gallium(III) arsenide (GaAs), hydrogen in an interstitial position neighboring oxygen substituting for arsenic (H$_\text{i}$–O$_\text{As}$), charge +1, spin 1/2, about Cs symmetry, nucleus: As with 4 Ga at 2.43 to 2.45 Å, 2.43 Å from the atom with the most spin, mean of 2 alike / PBEsol on HSE06 geometries (remark: this charge is never the stable one; the isotropic part lacks core polarization; in a test radical the isotropic part was over 25% off the all-electron value) / isotropic hyperfine coupling to arsenic-75 26.4 MHz / ⁷⁵As dipolar hyperfine coupling A$_{dip}$ (A∥ = A$_{iso}$ + 2A_dip) 15.7 MHz